Relaxed structures from a DFT study of an N vacancy near the interface of Al2SiO5 on GaN(0001)

They can include metastable forms and reference structures, such as a clean host or a free molecule. Learned potentials proposed many of the starting structures, and made any amorphous part.

A periodic cell (Al30Ga75H4N74O76Si15, charge +2, net moment 1 μB), relaxed in r2SCAN:
274
Lattice="11.4785 0 0 -0.4415 11.47 0 0.5053 -0.5656 23.5528" pbc="T T T"
N 3.588 0.917 0.022
N 2.669 3.98 0.034
N 7.239 8.562 0.018
N 1.018 10.104 0.026
N 0.453 1.656 0.076
N 8.055 5.544 0.081
N 10.354 7.825 0.065
N 9.385 10.85 0.065
Ga 8.465 0.713 0.507
Ga 5.388 1.488 0.502
Ga 5.866 9.83 0.541
Ga 10.66 3 0.639
Ga 7.542 3.722 0.557
Ga 4.481 4.506 0.603
Ga 9.86 5.994 0.621
Ga 6.682 6.803 0.624
Ga 2.826 10.561 0.611
Ga 2.243 2.17 0.68
Ga 3.785 7.596 0.679
Ga 8.929 9.064 0.713
Ga -0.337 11.364 0.727
Ga 1.362 5.125 0.758
Ga 0.587 8.368 0.767
N 8.482 0.676 2.475
N 5.402 1.434 2.474
N 7.595 3.731 2.513
N 5.85 9.867 2.505
N 2.297 2.19 2.598
N 10.689 2.984 2.577
N 4.501 4.49 2.558
N 1.425 5.272 2.639
N 9.827 6.031 2.564
N 6.713 6.796 2.573
N 3.63 7.563 2.593
N 8.95 9.083 2.621
N 2.763 10.612 2.558
N -0.338 11.366 2.633
N 0.565 8.333 2.652
Ga 6.724 0.175 3.17
Ga 3.653 0.923 3.205
Ga 0.529 1.698 3.249
Ga 8.909 2.457 3.178
Ga 5.836 3.214 3.172
Ga 2.769 3.968 3.245
Ga 8.04 5.513 3.189
Ga 4.962 6.26 3.219
Ga 7.155 8.581 3.208
Ga 4.096 9.364 3.22
Ga 9.354 10.883 3.232
Ga 11.114 4.754 3.258
Ga 1.889 7.053 3.275
Ga 10.256 7.803 3.261
Ga 1.018 10.132 3.279
N 6.73 0.17 5.123
N 8.933 2.455 5.123
N 5.841 3.223 5.119
N 8.055 5.518 5.135
N 3.64 0.924 5.152
N 0.546 1.689 5.185
N 2.753 3.978 5.174
N 11.147 4.751 5.177
N 4.956 6.28 5.151
N 1.881 7.053 5.196
N 10.274 7.82 5.187
N 7.165 8.585 5.151
N 4.084 9.348 5.157
N 1.002 10.118 5.203
N 9.375 10.879 5.166
Ga 11.579 -0.093 5.842
Ga 8.492 0.681 5.796
Ga 5.405 1.445 5.782
Ga 2.317 2.193 5.826
Ga 10.693 2.962 5.801
Ga 7.608 3.728 5.77
Ga 4.524 4.496 5.795
Ga 1.439 5.261 5.817
Ga 9.819 6.029 5.797
Ga 6.723 6.794 5.783
Ga 3.656 7.564 5.82
Ga 0.564 8.336 5.845
Ga 8.93 9.093 5.808
Ga 5.845 9.86 5.807
Ga 2.771 10.617 5.843
N 8.512 0.678 7.738
N 5.401 1.453 7.72
N 10.709 2.966 7.739
N 7.617 3.725 7.714
N 4.518 4.502 7.733
N 1.446 5.268 7.75
N 9.841 6.03 7.725
N 6.72 6.792 7.722
N 11.579 -0.102 7.794
N 2.318 2.193 7.78
N 3.659 7.563 7.753
N 0.581 8.352 7.785
N 8.942 9.086 7.75
N 5.84 9.858 7.752
N 2.768 10.609 7.793
Ga 6.734 0.187 8.348
Ga 8.062 5.523 8.317
Ga 3.663 0.919 8.414
Ga 0.537 1.688 8.402
Ga 8.948 2.464 8.379
Ga 5.842 3.237 8.364
Ga 2.764 3.995 8.394
Ga 11.161 4.749 8.363
Ga 4.959 6.277 8.403
Ga 1.903 7.052 8.398
Ga 10.286 7.816 8.37
Ga 7.17 8.572 8.376
Ga 9.363 10.859 8.429
Ga 4.085 9.323 8.452
Ga 1.007 10.135 8.475
N 8.086 5.536 10.236
N 6.737 0.212 10.266
N 8.964 2.479 10.335
N 5.839 3.256 10.304
N 11.176 4.743 10.304
N 1.914 7.049 10.325
N 10.325 7.802 10.299
N 7.165 8.56 10.312
N 3.671 0.917 10.372
N 0.526 1.685 10.36
N 2.753 3.998 10.354
N 4.955 6.258 10.351
N 4.085 9.297 10.412
N 9.332 10.844 10.401
N 1.006 10.171 10.476
Ga 5.44 1.456 10.932
Ga 2.313 2.196 10.877
Ga 7.617 3.784 10.863
Ga 1.441 5.293 10.942
Ga 9.843 6.03 10.851
Ga 6.733 6.769 10.889
Ga 0.598 8.324 10.933
Ga 5.868 9.877 10.911
Ga 11.511 -0.076 11.038
Ga 8.465 0.699 10.959
Ga 10.716 2.994 10.976
Ga 4.521 4.502 11.012
Ga 8.934 9.007 11.012
Ga 3.655 7.509 11.117
Ga 2.832 10.607 11.123
H 9.08 8.641 12.488
O 6.057 10.351 12.617
O 2.296 2.043 12.744
O 7.602 3.814 12.714
O 9.79 5.653 12.691
O 6.839 6.388 12.671
O 1.008 8.254 12.73
O 8.403 1.06 12.827
O 5.526 1.791 12.798
O 1.168 5.468 12.832
O 11.137 0.341 12.892
O 11.136 3.139 12.877
O 4.201 4.15 12.865
O 3.598 7.043 12.898
O 3.321 10.645 12.902
Al 7.18 2.238 13.424
Al 0.657 1.755 13.496
Al 3.936 2.237 13.54
Al 11.139 4.82 13.471
Al 8.196 5.425 13.505
Al 2.177 6.61 13.77
Al 9.564 0.152 13.862
O 8.208 10.056 14.014
Si 6.519 10.064 14.095
Si 0.628 8.845 14.18
Al 6.366 7.06 14.264
Si 4.329 4.76 14.395
Si 2.912 10.876 14.426
O 10.571 8.826 14.533
O 1.409 10.214 14.513
O 8.142 7.041 14.591
O 5.954 8.66 14.626
O 3.56 0.991 14.77
O 5.547 5.646 14.845
O 8.728 4.524 14.922
Al 8.894 8.604 14.852
O 2.895 5.331 15.018
O 1.256 7.547 15.041
O 0.86 1.693 15.15
O 7.281 2.365 15.102
O 4.283 3.234 15.053
O 6.603 -0.302 15.187
O 11.165 5.295 15.231
O 9.772 0.705 15.451
O 3.638 10.336 15.847
Si 9.747 4.846 16.054
Al 0.098 6.811 16.329
Al 3.957 2.194 16.502
O 8.624 9.126 16.454
Si 6.843 2.43 16.591
Al 1.203 1.2 16.715
Al 5.28 11.005 16.655
O 5.527 1.434 16.837
Al 2.52 4.71 16.768
Al 9.508 1.062 17.047
O 10.008 3.582 17.034
O 9.719 6.236 16.95
O 0.809 10.854 16.963
O 1.434 3.332 17.076
O 6.587 3.863 17.231
O 1.503 6.106 17.201
O 2.869 1.097 17.346
O 11.291 8.246 17.291
Al 2.716 10.756 17.378
O 3.908 3.798 17.543
O 4.073 6.866 17.462
O 7.905 1.621 17.605
O 6.751 6.794 17.83
O 6.569 10.06 17.802
Al 11.459 3.28 17.941
Si 0.472 9.545 17.885
Si 8.171 9.609 17.867
O 11.193 1.428 17.989
Al 2.502 7.39 17.973
O 2.103 9.134 18.012
O 9.414 -0.388 18.242
Al 8.465 6.763 18.225
O 4.276 10.816 18.218
Al 5.421 4.064 18.513
Si 5.312 6.952 18.506
O 8.51 8.42 18.912
O 11.319 10.172 19.213
Al 10.777 0.087 19.296
O 8.801 5.395 19.332
Al 5.455 10.068 19.251
Al 7.499 1.76 19.425
O 4.99 8.306 19.407
O 11.292 4.174 19.45
O 5.172 5.584 19.503
O 9.112 2.632 19.61
O 6.117 2.824 19.613
O 2.119 6.947 19.564
Si 9.658 4.178 19.817
O 7.154 0.064 19.986
O 10.638 0.881 20.927
Si 2.31 6.254 20.919
O 2.322 4.638 21.028
O 5.316 10.056 21.118
O 1.766 -0.338 21.333
O 1.354 2.543 21.326
O 2.865 9.001 21.259
O 7.998 9.751 21.347
O 7.585 1.986 21.368
O 4.553 2.514 21.425
O 10.028 3.915 21.439
Al 0.44 4.192 21.449
O 9.457 7.205 21.356
O 6.262 7.422 21.392
O 0.181 8.737 21.438
Al 9.374 2.165 21.541
Si 6.162 2.915 21.509
O 6.557 4.475 21.486
Al 5.504 5.841 21.498
O 0.628 6.192 21.496
Al 4.548 8.433 21.455
Si 6.761 10.764 21.489
O 3.758 6.643 21.61
Al 3.008 3.164 21.737
Al 7.911 8.026 21.659
Al 0.779 0.971 21.785
Si 1.519 9.611 21.793
Si 10.948 7.37 21.88
H 4.052 0.355 22.553
H 8.542 4.992 22.615
H 9.889 10.21 22.598
N 7.193 -0.356 23.257
N 9.446 1.93 23.429
N 6.275 2.696 23.428
N 11.704 4.205 23.456
N 5.415 5.71 23.527
N 4.607 8.73 23.465

A periodic cell (Al30Ga75H4N74O76Si15, charge +3), relaxed in r2SCAN:
274
Lattice="11.4785 0 0 -0.4415 11.47 0 0.5053 -0.5656 23.5528" pbc="T T T"
N 3.585 0.917 0.008
N 2.671 3.965 0.009
N 1.002 10.159 0.019
N 0.438 1.696 0.063
N 8.058 5.554 0.07
N 10.315 7.843 0.051
N 9.366 10.875 0.057
Ga 8.439 0.738 0.503
Ga 5.377 1.508 0.499
Ga 5.869 9.874 0.519
Ga 10.613 3.006 0.634
Ga 7.521 3.739 0.554
Ga 4.475 4.517 0.601
Ga 9.848 6.004 0.627
Ga 6.704 6.814 0.601
Ga 2.823 10.576 0.618
Ga 2.246 2.152 0.667
Ga 3.956 7.655 0.705
Ga 8.865 9.099 0.696
Ga -0.376 11.436 0.726
Ga 1.304 4.929 0.796
Ga 0.339 8.619 0.842
N 8.465 0.693 2.468
N 5.387 1.449 2.469
N 7.579 3.746 2.507
N 5.836 9.884 2.488
N 2.282 2.205 2.585
N 10.673 3.002 2.568
N 4.486 4.505 2.551
N 1.409 5.284 2.618
N 9.811 6.046 2.561
N 6.699 6.813 2.553
N 3.615 7.58 2.565
N 0.546 8.354 2.647
N 8.934 9.1 2.603
N 2.749 10.629 2.556
N -0.353 11.383 2.626
Ga 6.708 0.192 3.171
Ga 3.643 0.944 3.209
Ga 8.889 2.473 3.182
Ga 5.823 3.227 3.174
Ga 8.018 5.525 3.189
Ga 4.955 6.268 3.221
Ga 7.135 8.597 3.205
Ga 4.085 9.388 3.224
Ga 9.334 10.902 3.231
Ga 0.515 1.72 3.253
Ga 2.766 3.975 3.256
Ga 11.087 4.768 3.27
Ga 1.879 7.064 3.252
Ga 10.217 7.81 3.277
Ga 1.012 10.171 3.299
N 6.713 0.182 5.119
N 3.624 0.94 5.149
N 8.918 2.468 5.121
N 5.824 3.235 5.117
N 8.036 5.53 5.128
N 4.939 6.294 5.144
N 7.147 8.598 5.14
N 0.531 1.705 5.181
N 2.736 3.991 5.173
N 11.133 4.764 5.175
N 1.864 7.066 5.167
N 10.255 7.833 5.186
N 4.069 9.36 5.151
N 0.987 10.134 5.205
N 9.357 10.894 5.157
Ga 11.558 -0.075 5.844
Ga 8.474 0.695 5.801
Ga 5.39 1.457 5.789
Ga 2.301 2.207 5.836
Ga 10.676 2.974 5.808
Ga 7.59 3.739 5.774
Ga 4.51 4.508 5.801
Ga 1.424 5.277 5.82
Ga 9.797 6.037 5.799
Ga 6.707 6.808 5.786
Ga 3.638 7.576 5.82
Ga 0.548 8.348 5.841
Ga 8.908 9.112 5.807
Ga 5.832 9.872 5.811
Ga 2.76 10.633 5.847
N 8.494 0.689 7.738
N 5.385 1.46 7.724
N 10.693 2.978 7.74
N 7.598 3.731 7.713
N 4.5 4.513 7.733
N 1.431 5.283 7.746
N 9.82 6.034 7.716
N 6.702 6.802 7.719
N 3.639 7.573 7.748
N 8.92 9.101 7.738
N 5.826 9.866 7.749
N 11.561 -0.086 7.785
N 2.302 2.206 7.785
N 0.562 8.363 7.772
N 2.757 10.621 7.786
Ga 8.041 5.529 8.318
Ga 10.258 7.824 8.348
Ga 6.718 0.193 8.357
Ga 3.645 0.928 8.422
Ga 0.519 1.7 8.41
Ga 8.932 2.473 8.386
Ga 5.824 3.246 8.368
Ga 2.747 4.009 8.405
Ga 11.145 4.761 8.367
Ga 4.941 6.286 8.407
Ga 1.883 7.067 8.402
Ga 7.156 8.58 8.383
Ga 9.348 10.869 8.43
Ga 4.073 9.334 8.453
Ga 0.992 10.152 8.459
N 8.062 5.535 10.233
N 6.722 0.211 10.276
N 8.95 2.482 10.34
N 5.818 3.26 10.306
N 11.163 4.756 10.305
N 1.884 7.073 10.331
N 10.284 7.805 10.261
N 7.154 8.562 10.317
N 3.651 0.922 10.38
N 0.508 1.696 10.363
N 2.736 4.015 10.364
N 4.933 6.265 10.352
N 4.077 9.307 10.409
N 0.992 10.19 10.439
N 9.323 10.85 10.397
Ga 9.82 6.04 10.841
Ga 5.424 1.46 10.928
Ga 2.295 2.209 10.882
Ga 7.598 3.784 10.865
Ga 6.715 6.771 10.892
Ga 0.544 8.35 10.886
Ga 5.859 9.876 10.927
Ga 11.502 -0.071 11.041
Ga 8.456 0.698 10.961
Ga 10.701 3.007 10.982
Ga 4.506 4.508 11.025
Ga 1.423 5.314 10.955
Ga 8.925 9.012 11.013
Ga 3.632 7.523 11.109
Ga 2.807 10.603 11.117
H 9.136 8.684 12.496
O 6.147 10.29 12.636
O 2.279 2.047 12.744
O 7.578 3.791 12.715
O 9.763 5.652 12.672
O 6.814 6.369 12.671
O 0.659 8.392 12.683
O 8.395 1.028 12.836
O 5.515 1.751 12.799
O 1.167 5.488 12.85
O 11.133 0.342 12.903
O 11.129 3.158 12.878
O 4.21 4.128 12.884
O 3.567 7.069 12.884
O 3.267 10.533 12.906
Al 7.17 2.209 13.423
Al 0.643 1.771 13.506
Al 3.921 2.174 13.547
Al 11.116 4.846 13.471
Al 8.179 5.398 13.502
Al 2.281 6.472 13.841
Al 9.564 0.142 13.868
Si 6.575 10.018 14.127
O 8.289 9.992 14.089
Si 0.625 8.768 14.206
Al 6.353 7.036 14.267
Si 4.385 4.672 14.427
Si 2.856 10.817 14.423
O 8.117 6.999 14.595
O 1.332 10.178 14.552
O 3.5 0.928 14.734
O 5.97 8.634 14.67
O 8.75 4.501 14.906
O 5.568 5.605 14.863
O 10.67 8.378 14.892
Al 8.912 8.509 14.948
O 2.943 5.241 15.046
O 1.439 7.546 14.988
O 7.296 2.346 15.098
O 4.338 3.15 15.06
O 6.646 -0.329 15.197
O 0.833 1.731 15.164
O 11.139 5.365 15.211
O 9.783 0.672 15.462
O 3.619 10.311 15.845
Si 9.736 4.904 16.049
Al 11.503 6.962 16.207
O 8.624 9.053 16.541
Al 3.975 2.224 16.566
Si 6.851 2.425 16.582
Al 5.27 10.996 16.636
Al 1.199 1.233 16.723
O 5.537 1.426 16.833
Al 2.487 4.739 16.801
O 9.641 6.302 16.92
O 0.793 10.88 16.997
Al 9.498 1.024 17.052
O 1.436 3.332 17.118
O 10.001 3.668 17.061
O 1.433 6.13 17.133
O 6.582 3.859 17.219
O 2.87 1.114 17.344
O 11.368 8.226 17.439
Al 2.713 10.775 17.373
O 3.909 3.825 17.55
O 3.995 6.872 17.472
O 7.915 1.627 17.605
O 6.685 6.802 17.827
O 6.553 10.056 17.813
Al 11.437 3.314 17.944
Al 2.398 7.412 17.935
Si 8.142 9.596 17.924
O 11.156 1.452 17.993
Si 0.49 9.583 17.954
O 2.123 9.187 18.069
Al 8.408 6.776 18.21
O 4.273 10.847 18.206
O 9.401 -0.404 18.266
Al 5.43 4.097 18.507
Si 5.244 6.974 18.499
O 8.423 8.407 18.996
Al 5.427 10.086 19.244
Al 10.758 0.123 19.304
O 8.764 5.414 19.324
O 11.324 10.226 19.268
Al 7.489 1.777 19.412
O 4.941 8.325 19.413
O 11.278 4.199 19.468
O 5.133 5.603 19.513
O 2.093 6.949 19.544
O 9.095 2.655 19.616
O 6.113 2.849 19.607
Si 9.632 4.206 19.809
O 7.135 0.086 19.974
O 10.619 0.91 20.936
Si 2.3 6.265 20.898
O 2.308 4.65 21.009
O 5.306 10.075 21.113
O 1.774 -0.3 21.341
O 1.34 2.562 21.308
O 9.452 7.212 21.342
O 2.849 9.019 21.267
O 7.566 1.993 21.366
O 4.544 2.521 21.411
O 10.004 3.945 21.437
Al 0.422 4.205 21.404
O 6.24 7.44 21.373
Al 4.535 8.448 21.425
O 0.164 8.768 21.45
O 7.995 9.791 21.351
Al 9.352 2.194 21.531
Si 6.15 2.93 21.491
O 6.546 4.49 21.479
Al 5.491 5.854 21.466
O 0.635 6.219 21.519
Si 6.748 10.794 21.476
O 3.723 6.657 21.637
Al 7.901 8.052 21.581
Al 2.997 3.172 21.703
Al 0.762 0.997 21.77
Si 1.505 9.644 21.775
Si 10.94 7.389 21.858
H 4.05 0.353 22.54
H 8.556 4.997 22.603
H 9.867 10.242 22.59
N 7.178 -0.331 23.25
N 9.419 1.949 23.421
N 6.261 2.713 23.421
N 11.68 4.218 23.439
N 5.431 5.712 23.509
N 7.717 8.015 23.525
N 4.601 8.76 23.451

A periodic cell (Al30Ga75H4N74O76Si15, charge +2, net moment 1 μB), relaxed in r2SCAN:
274
Lattice="11.4785 0 0 -0.4415 11.47 0 0.5053 -0.5656 23.5528" pbc="T T T"
N 3.564 0.929 0.019
N 0.462 1.67 0.026
N 7.195 8.596 0.046
N 0.967 10.106 0.042
N 2.664 3.988 0.1
N 8.043 5.559 0.091
N 10.285 7.847 0.087
N 9.342 10.878 0.083
Ga 8.429 0.738 0.503
Ga 5.359 1.513 0.506
Ga 10.661 3.014 0.61
Ga 7.54 3.736 0.553
Ga 4.48 4.511 0.613
Ga 9.834 6.01 0.639
Ga 6.673 6.815 0.634
Ga 5.814 9.849 0.554
Ga 2.786 10.572 0.611
Ga 2.229 2.188 0.686
Ga 3.773 7.583 0.657
Ga 8.885 9.098 0.743
Ga -0.377 11.404 0.725
Ga 1.347 5.151 0.767
Ga 0.529 8.365 0.78
N 8.45 0.693 2.474
N 5.376 1.451 2.474
N 7.578 3.743 2.511
N 5.813 9.883 2.51
N 2.276 2.198 2.605
N 10.677 2.994 2.557
N 4.49 4.501 2.568
N 1.405 5.288 2.65
N 9.805 6.044 2.579
N 6.695 6.811 2.582
N 3.609 7.571 2.576
N 8.92 9.102 2.644
N 2.734 10.622 2.551
N -0.365 11.387 2.628
N 0.536 8.343 2.66
Ga 6.696 0.192 3.172
Ga 3.63 0.934 3.207
Ga 8.895 2.472 3.171
Ga 5.822 3.227 3.178
Ga 2.752 3.98 3.243
Ga 8.019 5.524 3.196
Ga 4.943 6.273 3.22
Ga 7.124 8.596 3.217
Ga 4.064 9.37 3.219
Ga 9.327 10.905 3.236
Ga 0.509 1.715 3.253
Ga 11.095 4.763 3.258
Ga 1.869 7.066 3.276
Ga 10.227 7.815 3.274
Ga 0.987 10.147 3.275
N 6.708 0.181 5.124
N 8.917 2.467 5.119
N 5.824 3.232 5.124
N 8.034 5.528 5.14
N 3.62 0.933 5.152
N 0.526 1.701 5.186
N 2.735 3.988 5.174
N 11.127 4.76 5.177
N 4.935 6.292 5.152
N 1.861 7.066 5.197
N 10.251 7.831 5.196
N 7.14 8.598 5.156
N 4.06 9.357 5.155
N 0.979 10.131 5.198
N 9.353 10.894 5.168
Ga 11.557 -0.08 5.842
Ga 8.471 0.695 5.796
Ga 5.385 1.456 5.784
Ga 2.299 2.205 5.826
Ga 10.673 2.974 5.804
Ga 7.591 3.737 5.773
Ga 4.506 4.507 5.796
Ga 1.42 5.271 5.815
Ga 9.799 6.037 5.799
Ga 6.702 6.805 5.787
Ga 3.636 7.574 5.822
Ga 0.543 8.348 5.844
Ga 8.906 9.107 5.809
Ga 5.821 9.871 5.809
Ga 2.748 10.627 5.842
N 8.492 0.689 7.737
N 5.383 1.462 7.721
N 10.691 2.974 7.741
N 7.6 3.733 7.715
N 4.5 4.512 7.734
N 1.428 5.276 7.747
N 9.822 6.037 7.725
N 6.702 6.8 7.724
N 8.921 9.096 7.749
N 11.56 -0.091 7.791
N 2.3 2.202 7.78
N 3.642 7.571 7.753
N 0.562 8.362 7.782
N 5.82 9.867 7.752
N 2.75 10.619 7.789
Ga 6.716 0.195 8.349
Ga 8.044 5.53 8.319
Ga 3.644 0.927 8.413
Ga 0.52 1.698 8.402
Ga 8.93 2.473 8.382
Ga 5.825 3.246 8.364
Ga 2.746 4.004 8.394
Ga 11.143 4.758 8.364
Ga 4.941 6.285 8.406
Ga 1.885 7.061 8.394
Ga 10.265 7.825 8.364
Ga 7.151 8.581 8.378
Ga 9.343 10.869 8.427
Ga 4.066 9.333 8.452
Ga 0.988 10.147 8.469
N 8.069 5.542 10.238
N 6.722 0.217 10.267
N 8.949 2.485 10.338
N 5.824 3.261 10.304
N 11.161 4.751 10.306
N 1.896 7.058 10.318
N 10.303 7.808 10.29
N 7.147 8.567 10.313
N 3.655 0.924 10.37
N 0.511 1.692 10.36
N 2.738 4.006 10.355
N 4.938 6.265 10.354
N 4.067 9.305 10.41
N 9.316 10.851 10.398
N 0.989 10.182 10.463
Ga 5.425 1.462 10.93
Ga 2.299 2.204 10.878
Ga 7.601 3.79 10.866
Ga 1.426 5.303 10.939
Ga 9.825 6.038 10.851
Ga 6.718 6.775 10.892
Ga 0.575 8.335 10.915
Ga 5.85 9.882 10.912
Ga 11.495 -0.071 11.034
Ga 8.45 0.704 10.96
Ga 10.701 3 10.975
Ga 4.506 4.508 11.012
Ga 8.918 9.014 11.01
Ga 3.635 7.517 11.116
Ga 2.812 10.613 11.117
H 9.076 8.652 12.485
O 6.045 10.349 12.619
O 2.287 2.043 12.746
O 7.587 3.814 12.717
O 9.777 5.653 12.69
O 6.834 6.394 12.674
O 0.969 8.286 12.701
O 8.393 1.059 12.829
O 5.519 1.785 12.797
O 1.164 5.472 12.83
O 11.123 0.34 12.89
O 11.128 3.139 12.876
O 4.2 4.143 12.865
O 3.584 7.054 12.895
O 3.307 10.654 12.894
Al 7.171 2.236 13.426
Al 0.646 1.751 13.493
Al 3.929 2.224 13.54
Al 11.131 4.822 13.461
Al 8.185 5.425 13.51
Al 2.192 6.579 13.786
Al 9.553 0.152 13.866
O 8.202 10.053 14.01
Si 6.513 10.06 14.094
Si 0.616 8.841 14.162
Al 6.361 7.06 14.27
Si 4.344 4.739 14.397
Si 2.9 10.867 14.42
O 1.397 10.209 14.507
O 8.135 7.045 14.599
O 5.944 8.658 14.628
O 10.567 8.803 14.553
O 3.552 0.982 14.775
O 5.558 5.632 14.842
O 8.71 4.52 14.927
Al 8.887 8.607 14.863
O 2.909 5.311 15.012
O 1.254 7.542 15.012
O 0.851 1.66 15.145
O 7.278 2.345 15.105
O 4.296 3.215 15.052
O 6.597 -0.31 15.19
O 11.154 5.283 15.217
O 9.759 0.698 15.459
O 3.628 10.317 15.838
Si 9.743 4.833 16.05
Al 0.091 6.808 16.303
Al 3.951 2.174 16.502
O 8.626 9.166 16.454
Si 6.838 2.416 16.593
Al 1.203 1.174 16.708
Al 5.272 10.989 16.653
O 5.523 1.418 16.847
Al 2.519 4.691 16.762
O 9.723 6.225 16.941
O 10.014 3.555 17.016
O 0.822 10.817 16.96
Al 9.512 1.085 17.051
O 1.441 3.313 17.053
O 1.508 6.101 17.135
O 6.581 3.853 17.221
O 2.865 1.071 17.345
O 11.284 8.227 17.295
O 4.114 6.895 17.421
Al 2.705 10.723 17.367
O 3.907 3.782 17.541
O 7.902 1.618 17.616
O 6.776 6.846 17.828
O 6.57 10.057 17.821
Al 11.472 3.279 17.931
Si 0.476 9.515 17.89
Si 8.178 9.62 17.878
O 11.212 1.418 17.978
Al 2.521 7.337 17.959
O 2.102 9.088 18.05
Al 8.487 6.772 18.231
O 4.258 10.788 18.208
O 9.408 -0.368 18.273
Al 5.423 4.051 18.508
Si 5.328 6.952 18.491
O 8.554 8.433 18.909
Al 5.437 10.067 19.25
O 11.341 10.171 19.215
Al 10.8 0.091 19.291
O 8.815 5.385 19.31
Al 7.51 1.749 19.436
O 11.306 4.189 19.424
O 4.969 8.297 19.428
O 5.235 5.574 19.475
O 2.253 6.644 19.47
O 9.142 2.619 19.613
O 6.146 2.832 19.622
Si 9.681 4.18 19.808
O 7.031 0.069 20.001
O 10.736 0.898 20.915
Si 2.309 6.567 21.018
O 5.187 10.049 21.131
O 1.892 -0.413 21.334
O 1.436 2.62 21.294
O 2.454 8.427 21.339
O 7.895 9.775 21.333
O 7.611 1.978 21.362
O 4.562 2.793 21.41
O 10.054 3.934 21.43
O 2.235 4.893 21.379
O 0.506 6.37 21.408
O 9.342 7.181 21.378
O 6.282 7.421 21.386
Al 4.616 8.343 21.445
Al 9.418 2.174 21.531
Si 6.211 2.976 21.496
Al 0.456 4.318 21.473
O 6.702 4.511 21.478
Al 5.561 5.812 21.461
O 11.359 8.904 21.539
Si 6.655 10.777 21.506
O 3.907 6.637 21.562
Al 0.916 0.996 21.718
Al 7.872 8.064 21.697
Al 3.005 3.357 21.794
Si 1.35 9.532 21.837
Si 10.815 7.423 21.899
H 4.013 0.362 22.552
H 8.524 5.011 22.624
H 9.874 10.23 22.619
N 7.135 -0.343 23.263
N 9.441 1.943 23.42
N 6.277 2.709 23.414
N 4.553 8.732 23.435
N 11.685 4.245 23.468
N 5.427 5.702 23.523
